DFT results

At the PET-OMAD-S+D3(BJ) (machine-learned potential) level, ZnRb₂Ge in Cmcm shows a G_Hill of 9.67 GPa, a modulus of elasticity (Hill average) of 24.61 GPa, an isotropic Poisson ratio (VRH) of 0.272, a v_L (polycrystal) of 2.738 km/s, a transverse sound velocity v_t of the polycrystalline aggregate of 1.532 km/s and a Debye characteristic temperature from elastic data of 161.4 K. According to PET-OMat-S (machine-learned potential), Fe₂CaC₂ in Fddd has a G_Hill of 82.32 GPa, a modulus of elasticity (Hill average) of 214.8 GPa, an isotropic Poisson ratio (VRH) of 0.304, a v_L (polycrystal) of 7.510 km/s, a transverse sound velocity v_t of the polycrystalline aggregate of 3.982 km/s and a Debye characteristic temperature from elastic data of 591.4 K. According to PET-OMAD-S (machine-learned potential), Y₃PSbAs in C2/m has a G_Hill of 45.12 GPa, a modulus of elasticity (Hill average) of 112.7 GPa, a highest zone-center phonon frequency of the computed cell of 277.2 cm-1, a mixing energy relative to Y₃PSb₂ and Y₃PAs₂ in the P-3m1 structure of 21.56 meV/atom, an isotropic Poisson ratio (VRH) of 0.249 and a v_L (polycrystal) of 4.932 km/s. At the PET-OMAD-S (machine-learned potential) level, BaSiTe₃ in P-1 shows a G_Hill of 8.36 GPa, a modulus of elasticity (Hill average) of 21.18 GPa, an isotropic Poisson ratio (VRH) of 0.268, a v_L (polycrystal) of 2.246 km/s, a transverse sound velocity v_t of the polycrystalline aggregate of 1.265 km/s and a Debye characteristic temperature from elastic data of 128.3 K. According to SevenNet-l3i5 (machine-learned potential), Al₂PdFe in P4/mmm has a G_Hill of 77.43 GPa, a modulus of elasticity (Hill average) of 208.7 GPa, a c11 of 320.2 GPa, a c12 of 179.8 GPa, a c13 of 195.8 GPa and a c33 of 274.1 GPa. At the PET-OMAD-S+D3(BJ) (machine-learned potential) level, Ir₂Te₃ in Pbcn shows a G_Hill of 61.90 GPa, a modulus of elasticity (Hill average) of 162.8 GPa, a highest zone-center phonon frequency of the computed cell of 238.7 cm-1, an isotropic Poisson ratio (VRH) of 0.315, a v_L (polycrystal) of 4.412 km/s and a transverse sound velocity v_t of the polycrystalline aggregate of 2.293 km/s. At the MACE-MPA-0 (machine-learned potential) level, Ni₆PtFe₇ in P4/mmm shows a G_Hill of 81.69 GPa, a modulus of elasticity (Hill average) of 212.6 GPa, a c11 of 309.3 GPa, a c12 of 69.99 GPa, a c13 of 144.2 GPa and a c33 of 272.1 GPa. According to EAM (force field), Co₈Mo in I4/mmm (remark: doubtful: it relaxed to a cell whose proportions differ from the given one's by over 8%) has a G_Hill of 39.32 GPa, a modulus of elasticity (Hill average) of 109.3 GPa, a c11 of 227.5 GPa, a c12 of 104.1 GPa, a c13 of 171.9 GPa and a c33 of 183.8 GPa. According to MACE-MPA-0 (machine-learned potential), In3Bi3Te5Se in Cm has a G_Hill of 11.50 GPa, a modulus of elasticity (Hill average) of 30.14 GPa, a highest zone-center phonon frequency of the computed cell of 130.8 cm-1, a mixing energy relative to InBiTe₂ and InBiSe₂ in the R3m structure of 6.227 meV/atom, an isotropic Poisson ratio (VRH) of 0.310 and a v_L (polycrystal) of 2.499 km/s. At the SevenNet-0 (machine-learned potential) level, Pb₅Co₁₁ in Pm-3m shows a G_Hill of 10.54 GPa, a modulus of elasticity (Hill average) of 30.82 GPa, a c11 of 136.2 GPa, a c12 of 134.2 GPa, a c44 of 30.43 GPa and a highest zone-center phonon frequency of the computed cell of 186.5 cm-1. According to DFT-HSE06, Mg4SiGeO8 in P3m1 has a G_Hill of 65.57 GPa, a modulus of elasticity (Hill average) of 166.3 GPa, a mixing energy relative to Mg₂SiO₄ and Mg₂GeO₄ in the P-3m1 structure of 0.996 meV/atom, an isotropic Poisson ratio (VRH) of 0.268, a v_L (polycrystal) of 7.581 km/s and a transverse sound velocity v_t of the polycrystalline aggregate of 4.266 km/s. According to SevenNet-0 (machine-learned potential), Li₁₂As₂BiP in Imm2 has a G_Hill of 19.47 GPa, a modulus of elasticity (Hill average) of 49.60 GPa, a highest zone-center phonon frequency of the computed cell of 433.0 cm-1, a mixing energy relative to Li₆AsBi and Li₆AsP in the P-6m2 structure of 1.044 meV/atom, an isotropic Poisson ratio (VRH) of 0.274 and a v_L (polycrystal) of 4.681 km/s. According to SevenNet-0 (machine-learned potential), Pd5Ag7 in C2/m has a G_Hill of 24.15 GPa, a modulus of elasticity (Hill average) of 67.49 GPa, an isotropic Poisson ratio (VRH) of 0.397, a v_L (polycrystal) of 3.667 km/s, a transverse sound velocity v_t of the polycrystalline aggregate of 1.513 km/s and a Debye characteristic temperature from elastic data of 198.7 K. According to DFT-PBEsol, Tl₂RbF₇ in Cmmm (remark: doubtful: two programs disagree under PBEsol) has a G_Hill of 20.99 GPa, a modulus of elasticity (Hill average) of 56.15 GPa, an isotropic Poisson ratio (VRH) of 0.338, a v_L (polycrystal) of 3.722 km/s, a transverse sound velocity v_t of the polycrystalline aggregate of 1.843 km/s and a Debye characteristic temperature from elastic data of 240.2 K. At the PET-OMat-S (machine-learned potential) level, AgBS₂ in P2₁ shows a G_Hill of 12.87 GPa, a modulus of elasticity (Hill average) of 32.86 GPa, an isotropic Poisson ratio (VRH) of 0.277, a v_L (polycrystal) of 3.279 km/s, a transverse sound velocity v_t of the polycrystalline aggregate of 1.821 km/s and a Debye characteristic temperature from elastic data of 224.1 K. At the DFT-PBEsol level, Ni₄Y₃LaO₁₀ in Pm shows a G_Hill of 65.91 GPa, a modulus of elasticity (Hill average) of 174.3 GPa, a highest zone-center phonon frequency of the computed cell of 622.8 cm-1, a mixing energy relative to La₂Ni₂O₅ and Y₂Ni₂O₅ in the P42/m structure of 8.256 meV/atom, an isotropic Poisson ratio (VRH) of 0.322 and a v_L (polycrystal) of 6.279 km/s.